Simulation summary

Crystal; Symmetry; Functional; Result
Ca₄Pd₂AgAu; R3̄m, no. 166; r²SCAN; density of states at the Fermi energy including spin-orbit interaction 0.48 per eV per atom
Sc₂FeCo₃; P6₃/mmc, no. 194; r²SCAN; "closest Co–Co contact distance 2.43 Å; closest Fe–Co contact distance 2.46 Å; closest Sc–Co contact distance 2.83 Å"
MgNi; P6₃/mmc, no. 194; r²SCAN; "wavelength of the reflectance dip 460 nm; R at the reflectance dip 42 %"
K₂Sc₂SnSe₆; C2/m, no. 12; r²SCAN+rVV10; "formation energy relative to the convex hull 18 meV atom⁻¹; atomization energy per atom 4.20 eV/atom; theoretical density 4.10 g/cc; E_form (SOC) -1.476 eV/atom"
CsNa₂Cl₃; Immm, no. 71; r²SCAN+rVV10; "electron effective mass m_n* (density of states) 0.44 m_0; CB effective density of states at room temperature 7.4e+18 cm⁻³; energy offset of the second conduction band from the first 1.35 eV; m_h 2.4 m_0; effective hole mass for density of states calculations 2.3 m_0; N_v at room temperature 8.6e+19 cm⁻³"
Ca₃Au₈Si₃; C2/m, no. 12; r²SCAN; "ħω_p 4.20 eV; Fermi-surface rms average of v_F 6.03 ×10⁵ m/s; interconnect figure of merit ρλ 17.7 ×10⁻¹⁶ Ω m²; ħω_p,min 3.38 eV; maximum plasma frequency 4.85 eV; best-axis ρλ 13.3 ×10⁻¹⁶ Ω m²"
La₂Ni₄PtSb₃; P4̄m2, no. 115; r²SCAN; "volume-specific absorption cross-section σ_abs/V of a small sphere in H₂O (400–700 nm) 19 μm²/μm³; volume-specific absorption cross-section σ_abs/V of a small sphere in H₂O (700–1350 nm) 6.6 μm²/μm³"
Pd8Ga2Si; C2/m; r²SCAN; "volume-specific absorption cross-section σ_abs/V of a small sphere in H₂O (400–700 nm) 19 μm²/μm³; volume-specific absorption cross-section σ_abs/V of a small sphere in H₂O (700–1350 nm) 5.3 μm²/μm³"